Calculated properties

We ran G0W0@ωB97X-D3(BJ)//ωB97X-D3(BJ) on gaseous Ir(iPr-amd) (name: (N,N'-diisopropylacetamidinato)iridium) (remark: not checked against measurements) and found that its ionization energy of occupied level 25, counted from the highest, degenerate levels grouped is 26.9 eV and its ionization energy of occupied level 26, counted from the highest, degenerate levels grouped is 29.3 eV.
We ran r²SCAN+rVV10 on the band of the umbrella of CH3 bonded to N (6 modes per cell) at the reacting site after the step N-H* + Hf(NMe2)4 → N-Hf(NMe2)3* + HNMe2 on (10-10)-oriented β-Si3N4 with 4.5 NH2 and 4.5 NH surface species per nm² (1.3 nm² cell) (remark: such values missed their lab check in r2SCAN+rVV10; the product may have lower forms) and found that its intensity-weighted centroid of the harmonic frequencies is 1429 cm^-1 and its harmonic frequency with H replaced by D is 1069 cm^-1.
When substitutionally W-doped MgZnO2 (Pmc21, 6.25% of Zn sites, 1.3×10²¹ cm⁻³) (ordered alloy, periodic array of neutral dopants, at the undoped r2SCAN lattice, site symmetry 1, no spin-orbit coupling) is calculated with LAK on r²SCAN geometries (remark: not checked against measurements; another form is close in energy, and other methods may prefer it), the calculated mean E − E_VBM of the second-lowest majority-spin W d level in the gap is 2.38 eV, the calculated bottom of the second-lowest majority-spin W d level in the gap (above the valence band edge) is 2.37 eV, the calculated top of the second-lowest majority-spin W d level in the gap (above the valence band edge) is 2.40 eV, the occupation of the second-lowest W d gap level in the majority-spin channel is 100 % and the share on W of the second-lowest majority-spin W d level in the gap is 66 %.
We ran r2SCAN on an In atom (bonded to 6 O; 3.31 Å from the defect) at an O vacancy holding two H (charge 0; as two H on metals; the missing O was bonded to 3 In; nearest metals In at 2.0 Å, In at 2.1 Å, In at 2.2 Å, In at 3.3 Å and Zn at 3.3 Å) in amorphous In-Zn-O with In:Zn = 5:1 (remark: not checked against measurements; a learned potential made the glass; with the core hole its sign may differ) and found that its initial-state chemical shift of the In 1s binding energy from its mean in the defect-free film is 0.00 eV and its In 1s binding energy shift in the initial-state approximation, relative to the same atom without the defect is 0.04 eV.
We ran r2SCAN on a Ga atom (bonded to 4 O; 3.44 Å from the defect) at an O vacancy (charge +2; the missing O was bonded to 3 Ga; nearest metals Ga at 1.6 Å, Ga at 2.2 Å, Ga at 2.6 Å, Ga at 3.3 Å and Ga at 3.4 Å) in amorphous Ga-Zn-O with Ga:Zn = 5:1 (remark: such values missed their lab check; a learned potential made the glass; includes a lasting rearrangement of the glass) and found that its ⁷¹Ga quadrupolar coupling constant C_Q is 11.3 MHz and its electric field gradient asymmetry parameter is 0.50.
We ran RPBE on a lone S ad-atom directly on ZrN(100), with no layer in between (remark: not checked against measurements; the program warned about an electronic state) and found that its adatom adsorption energy E_ads (gas-phase atom as zero, negative if bound) is -4.403 eV.
When Pd at the C position in silicon carbodiimide nitride (Si2CN4) (space group #41) is calculated with DD-RSH-CAM (remark: this charge state isn't settled), the shortest Pd–N bond length, q = -1 is 1.82 Å, the palladium displacement from the lattice site in the -1 charge state is 0.65 Å, the shortest Pd–N bond length, q = -2 is 1.81 Å, the palladium displacement from the lattice site in the -2 charge state is 0.63 Å, the shortest Pd–N bond length, q = -3 is 2.04 Å and the palladium displacement from the lattice site in the -3 charge state is 0.86 Å.
We ran harmonic transition-state theory on RPBE//rev-vdW-DF2 on the reaction Ti(HN(CH3)2)CpN* → TiCpN* + HN(CH3)2* on N/Ti-terminated TiN(100) (remark: a lower minimum than the products' lies just after the saddle) and found that its log10 k_b (s⁻¹ per site, unit coverages) at 300 °C is 2.6.